Computed values

At the HSE06 level, ZrGe2N4 (R3m) shows a calculated maximum bandgap in the neighbourhood of the Fermi energy of 2.072 eV and a calculated gap between the highest occupied and lowest unoccupied levels of 2.072 eV.
At the PBEsol level, a neutral antimony monovacancy in AlAs₃In₃Sb (No. 25) (periodic cell with 32 atoms) shows a calculated maximum bandgap in the neighbourhood of the Fermi energy of 0.589 eV and a calculated gap between the highest occupied and lowest unoccupied levels of 0.000 eV.
According to HSE06+SOC, a selenium atom occupying a chlorine lattice site in double perovskite cesium sodium yttrium chloride (sublattice concentration 1/24) (remark: doubtful: a hybrid seldom loses a moment, so this one has probably kept a false state from its start) has a calculated maximum bandgap in the neighbourhood of the Fermi energy of 3.441 eV, a calculated gap between the highest occupied and lowest unoccupied levels of 1.916 eV, a net spin magnetisation per cell of 0.085 μB and a largest local spin magnetic moment μ_spin of 0.045 μB.
At the HSE06 level, a neutral nitrogen monovacancy (site 4 of 7) in InN₇Sc₄Y₂ (No. 44) (periodic cell with 28 atoms) shows a calculated maximum bandgap in the neighbourhood of the Fermi energy of 0.744 eV and a calculated gap between the highest occupied and lowest unoccupied levels of 0.000 eV.
At the PBEsol level, HK₃Te (No. 221) shows a calculated maximum bandgap in the neighbourhood of the Fermi energy of 2.953 eV and a calculated gap between the highest occupied and lowest unoccupied levels of 2.953 eV.
At the HSE06 level, an indium atom occupying a magnesium lattice site (site 1 of 2) in Cd₂MgO₄Zn (No. 8) (sublattice concentration 1/4) shows a calculated maximum bandgap in the neighbourhood of the Fermi energy of 1.500 eV and a calculated gap between the highest occupied and lowest unoccupied levels of 0.000 eV.
According to HSE06, Fe substituting for Si in β-cristobalite SiO2 (I-42d) (1 in 8) has a calculated maximum bandgap in the neighbourhood of the Fermi energy of 2.249 eV, a calculated gap between the highest occupied and lowest unoccupied levels of 2.249 eV, a net spin magnetisation per cell of 4 μB and a largest local spin magnetic moment μ_spin of 3.208 μB. Experiment gives undoped SiO2 (phase not stated) a band gap of 9.0 eV (300 K).
According to HSE06, an antimony atom occupying a tellurium lattice site in CuFSrTe (No. 129) (sublattice concentration 1/8) has a calculated maximum bandgap in the neighbourhood of the Fermi energy of 1.933 eV, a calculated gap between the highest occupied and lowest unoccupied levels of 0.000 eV and a largest local spin magnetic moment μ_spin of 0.172 μB.
According to HSE06, an antimony atom occupying a selenium lattice site (next to 3 Cd and 1 Zn) in Cd₂SeTe₂Zn (No. 156) (sublattice concentration 1/6) has a calculated maximum bandgap in the neighbourhood of the Fermi energy of 1.236 eV and a calculated gap between the highest occupied and lowest unoccupied levels of 0.000 eV.
According to DD-RSH-CAM, a phosphorus atom occupying an oxygen lattice site (next to 3 V) in CaO₅V₂ (No. 11) (sublattice concentration 1/20) has a calculated maximum bandgap in the neighbourhood of the Fermi energy of 3.145 eV, a calculated gap between the highest occupied and lowest unoccupied levels of 3.145 eV, a net spin magnetisation per cell of 1 μB and a largest local spin magnetic moment μ_spin of 0.826 μB.
At the r2SCAN0 level, roquesite (copper indium sulfide) shows a calculated maximum bandgap in the neighbourhood of the Fermi energy of 2.102 eV and a calculated gap between the highest occupied and lowest unoccupied levels of 2.102 eV. Measurements on it find a band gap of 1.5 eV (chalcopyrite, 298 K).
According to HSE06, a sulfur atom occupying a selenium lattice site in CsCuSe₂Zn (No. 67) (6.25% S doping) has a calculated maximum bandgap in the neighbourhood of the Fermi energy of 3.038 eV and a calculated gap between the highest occupied and lowest unoccupied levels of 3.038 eV.